First-principles data

Task: estimate the HSE06 result for a neutral palladium vacancy in Ba8Pd3P (R-3m) (24 atoms per supercell).
Answer: density of states within about 0.4 eV of the Fermi level 0.717 states/eV per atom

Q: What does r²SCAN give for Pd4CoCu3O8 (R-3m) (remark: doubtful: the reference from which the result counts may be unsound)?
A: The energy of mixing from PdCoO2 and PdCuO2 in the R-3m structure is -26.04 meV/atom.

Task: estimate the HISS result for a calcium atom occupying an yttrium lattice site (next to 1 Sc, 8 Y and 4 Zn) in Y2ScZn (P4mm) (substitution level 1/16).
Answer: density of states within about 0.4 eV of the Fermi level 0.801 states/eV per atom

Q: What does PBEsol give for a sulfur atom occupying an oxygen lattice site (site 2 of 3) in Sr2Cu3O5 (Cmmm) (substitution level 1/20)?
A: The density of states within about 0.4 eV of the Fermi level is 0.282 states/eV per atom.